* La2Ag3Cu in Cm: PET-OMat-S (machine-learned potential) (remark: without LO-TO splitting) top zone-centre optical mode 154 1/cm
* BaPt2Zn2 in I4/mmm, No. 139: HSE06 (remark: without LO-TO splitting) top zone-centre optical mode 165 1/cm
* Mg3Pd6Ag2Au in C2/m, No. 12: SevenNet-l3i5 (machine-learned potential) (remark: without LO-TO splitting) top zone-centre optical mode 236 1/cm
* ZrPd3 in Pm-3m, No. 221, at the lattice parameters of TiPd3: HSE06 (remark: without LO-TO splitting) top zone-centre optical mode 241 1/cm
* VNbMoP3 in R3, No. 146: HSE06 (remark: without LO-TO splitting) top zone-centre optical mode 428 1/cm
* calcium nitride fluoride in R-3m, No. 166: r2SCAN (remark: without LO-TO splitting) top zone-centre optical mode 488 1/cm
* NaLiMgSe2 in I-4m2: PBEsol (remark: doubtful; without LO-TO splitting) top zone-centre optical mode 396 1/cm
* C4F12P2 in P-1, No. 2, under 1 GPa pressure: HSE06+D3(BJ) (remark: without LO-TO splitting) top zone-centre optical mode 1238 1/cm